Calculated properties

Within PBEsol on HSE06 geometries, a cobalt-on-aluminum substitution (CoAl) in wurtzite AlN (P63mc) (charge -2, spin 1, about C1 symmetry, nucleus: Al with 4 N at 1.88 to 1.89 Å, 5.02 Å from the atom with the most spin) (remark: the isotropic part lacks core polarization) is found to have an isotropic ²⁷Al hyperfine coupling a of 3.91 MHz and an axial ²⁷Al hyperfine coupling b (A∥ = a + 2b) of 0.41 MHz.